Mo2Se3Te (space group Cm); MACE-MPA-0 (machine-learned potential) (remark: doubtful: it includes the strain energy of another functional's geometry); E − E(Pm ordering): 6.234 meV/atom
Ba2Zn2Se3S (space group C2/m); HSE06; E − E(Pm ordering): 0.659 meV/atom
ordered GaTe0.25Se0.75 (space group R3m); PBEsol+D3 (remark: doubtful: it includes the strain energy of another functional's geometry); E − E(Pm ordering): -5.088 meV/atom
HfWO5 (space group C2/m), Cm order with 71% unlike pairs; LAK (remark: doubtful: it includes the strain energy of another functional's geometry); E − E(Pm ordering): -46.90 meV/atom
Sc3RhGaAl2SnGe (space group Ima2); rev-vdW-DF2 (remark: doubtful: it includes the strain energy of another functional's geometry); E − E(Pm ordering): 1.940 meV/atom
VMo3B4 (space group P-1); r²SCAN-L (remark: doubtful: it includes the strain energy of another functional's geometry); E − E(Pm ordering): 5.892 meV/atom
K2MgZrSe3S (space group C2/m), 44% unlike-species pairs, C2/m ordering; LDA (remark: doubtful: it includes the strain energy of another functional's geometry); E − E(Pm ordering): 9.903 meV/atom
Na2MgZrSeS3 (space group C2/m), 44% unlike-species pairs, C2/m ordering; BEEF-vdW (remark: doubtful: it includes the strain energy of another functional's geometry); E − E(Pm ordering): 0.198 meV/atom
ordered Bi2Se0.5S0.5Te2 (space group C2/m), 67% unlike-species pairs, C2/m ordering; rev-vdW-DF2; E − E(Pm ordering): 0.075 meV/atom
RbCrSnSe4 (space group P1), P1 order with 67% unlike pairs; optB88-vdW (remark: doubtful: it includes the strain energy of another functional's geometry); E − E(Pm ordering): 3.271 meV/atom
AcLaTl2Te3Se (space group C2/m), 42% unlike-species pairs, Cm ordering; HSE06; E − E(Pm ordering): -1.004 meV/atom
Mo2SSe3 (space group Cm); HSE06 (remark: doubtful: it includes the strain energy of another functional's geometry); E − E(Pm ordering): 15.37 meV/atom
ordered NaSbSe0.5S1.5 (space group C2/m); HSE06; E − E(Pm ordering): -0.394 meV/atom
ordered LiCNSe0.5S0.5 (space group P1), 67% unlike-species pairs, P1 ordering; r²SCAN+SOC (remark: doubtful: it includes the strain energy of another functional's geometry); E − E(Pm ordering): -0.416 meV/atom
ordered Mg0.5Zn0.5O (space group Pmn2_1); PBEsol; E − E(Pm ordering): 0.706 meV/atom
In3GaTeSe2S (space group Cm), Cm order with 0% unlike pairs; SOGGA11 (remark: doubtful: it includes the strain energy of another functional's geometry); E − E(Pm ordering): 9.853 meV/atom
ordered InTe0.25S0.75 (space group C2/m), 0% unlike-species pairs, Cm ordering; B3LYP (remark: doubtful: it includes the strain energy of another functional's geometry); E − E(Pm ordering): 22.93 meV/atom
RhNiSi3Ge (space group Cm); HSE06 (remark: doubtful: it includes the strain energy of another functional's geometry); E − E(Pm ordering): 9.091 meV/atom
Zn2SSe (space group Pmn21); PBEsol+D3(BJ) (remark: doubtful: it includes the strain energy of another functional's geometry); E − E(Pm ordering): -2.339 meV/atom
SrCaAgMg (space group Cm); BEEF-vdW (remark: doubtful: it includes the strain energy of another functional's geometry); E − E(Pm ordering): 0.300 meV/atom
CsTlIn2ICl3 (space group P1), P1 order with 45% unlike pairs; LDA (remark: doubtful: it includes the strain energy of another functional's geometry); E − E(Pm ordering): -32.02 meV/atom
InBiSb2S3Te3 (space group Cm), 67% unlike-species pairs, Cm ordering; r2SCAN (remark: doubtful: it includes the strain energy of another functional's geometry); E − E(Pm ordering): -4.171 meV/atom
PdPtNi2Si4 (space group P1), 67% unlike-species pairs, P1 ordering; HSE06 (remark: doubtful: it includes the strain energy of another functional's geometry); E − E(Pm ordering): -2.542 meV/atom
InAu2Sb (space group P2_1/m), 60% unlike-species pairs, P21/m ordering; MACE-MPA-0 (machine-learned potential) (remark: doubtful: it relaxed to a cell whose proportions differ from the given one's by over 8%); E − E(Pm ordering): 5.734 meV/atom
ordered PtS1.5Te0.5 (space group C2/m); rMS-RPBEl (remark: doubtful: it includes the strain energy of another functional's geometry); E − E(Pm ordering): -22.63 meV/atom
Al3GaN3P (space group P1); LDA (remark: doubtful: it includes the strain energy of another functional's geometry); E − E(Pm ordering): -14.12 meV/atom
ZnInGaSnN4 (space group Amm2), 50% unlike-species pairs, Cm ordering; LDA (remark: doubtful: it includes the strain energy of another functional's geometry); E − E(Pm ordering): 16.96 meV/atom
Y2CuAgSe4 (space group C2/m), 0% unlike-species pairs, C2/m ordering; PBEsol; E − E(Pm ordering): 4.483 meV/atom
ordered Hf0.75Ti0.25RhSi (space group Cm); HSE12 (remark: doubtful: it includes the strain energy of another functional's geometry); E − E(Pm ordering): 1.105 meV/atom
PdPt3Si4 (space group Cm); HISS (remark: doubtful: it includes the strain energy of another functional's geometry); E − E(Pm ordering): 0.745 meV/atom